Simulation summary

r²SCAN gives RaAc2PtO5 (radium actinium platinum oxide) in P4/mbm an enthalpy of formation of -2.8 eV atom⁻¹.
r²SCAN predicts that V3CSb in Cmcm has an enthalpy of formation of -0.4 eV atom⁻¹.